Task: estimate the PET-OMAD-S (machine-learned potential) result for PtRu3 (No. 44) (biaxially strained by +1.5% in the (001) plane).
Answer: E(ε) − E(0) 11.21 meV per atom and avg. in-plane stress (+ = tension) 8.562 GPa

Q: What does LDA give for FeAuC2O6 (No. 148) (remark: not the ground state)?
A: The largest local spin magnetic moment μ_spin is 3.785 μB.

Q: What does PET-OMat-S (machine-learned potential) give for CrVMgO4 (No. 74)?
A: The volume is 11.1 Å³ per atom.

Task: estimate the PBEsol result for ordered Si0.25Ge0.75O2 (No. 71) (under 6 GPa pressure).
Answer: longest O bond length in the first coordination shell 1.899 Å and relative volume variation -2.335 %

Task: estimate the PBE+D3(BJ) result for ordered InSe0.75S0.25 (No. 156).
Answer: c13 12.55 GPa, c33 37.00 GPa, c44 8.78 GPa and isotropic Poisson ratio (VRH) 0.276

Q: What does PBE give for Sn4CoLi (No. 140)?
A: The magnetic moment is 0.00 μB per atom.

Task: estimate the PBE result for AlScO3 (No. 12) (remark: doubtful).
Answer: m_e* 1.45 m0

Q: What does PBEsol give for cubic double perovskite InAgCs2Br6 (under 1.5 GPa pressure)?
A: The volume is 31.1 Å³ per atom.